With DFT-r2SCAN, we obtain for monoclinic B3 Fe1 (P21/m, #11) a largest atomic magnetic moment of 0.59 Bohr magnetons, a magnetization of 0.00 T, an abs(P(E_F)) of 0.00 % and an energy advantage of parallel spin alignment over the best alternative arrangement of -36 meV per magnetic atom.
With DFT-r2SCAN, we obtain for tetragonal As1 B4 P3 (I-42m, #121) a total magnetic moment per atom of 0.00 μB/atom.
Calculations on monoclinic Be1 Ge1 In1 N3 (Cc, #9) with DFT-r2SCAN yield an enthalpy of formation of -0.48 eV per atom.
Calculations on orthorhombic C1 Hf2 N4 (Immm, #71) with DFT-r2SCAN yield a density of 6.86 g/cm³ and an atomization energy per atom of 6.97 eV per atom.